Calculated properties

r²SCAN predicts that Li2CdSiO4 [Pnma] has a bulk modulus of 89 GPa. r²SCAN gives cubic LuH$_{2}$ a bulk modulus of 97 GPa. r²SCAN+rVV10 predicts that Cu$_{4}$ZrTe$_{4}$ (copper zirconium telluride) [I$\bar{4}$2m] has a bulk modulus of 60 GPa. r²SCAN predicts that HfNi$_{12}$Ga$_{3}$ intermetallic [P4/mmm] has a bulk modulus of 202 GPa. r²SCAN predicts that DyRhBi intermetallic [P$\bar{6}$2m] has a bulk modulus of 108 GPa. r²SCAN gives Y$_{3}$AsS$_{2}$ [P$\bar{3}$m1] a bulk modulus of 92 GPa. r²SCAN predicts that α-V$_{2}$C has a bulk modulus of 260 GPa. r²SCAN predicts that SrAl$_{3}$Si (strontium aluminum silicide) [I4mm] has a bulk modulus of 61 GPa. r²SCAN gives ThCu$_{2}$Zn$_{9}$ intermetallic [I4$_{1}$/amd] a bulk modulus of 112 GPa. r²SCAN gives MnP2 [Pnnm] a bulk modulus of 115 GPa. r²SCAN gives Th2CH2 [P-3m1] a bulk modulus of 118 GPa. r²SCAN+rVV10 predicts that La4Bi2Te [I4/mmm] has a bulk modulus of 54 GPa. r²SCAN predicts that K$_{3}$I$_{2}$Br [P$\bar{3}$m1] has a bulk modulus of 13 GPa. r²SCAN+rVV10 predicts that MoTeSe [P$\bar{3}$m1] has a bulk modulus of 44 GPa. r²SCAN predicts that Pt$_{2}$InSb (platinum indium antimonide) [P$\bar{6}$m2] has a bulk modulus of 141 GPa. r²SCAN gives MgCuAs [Pnma] a bulk modulus of 87 GPa.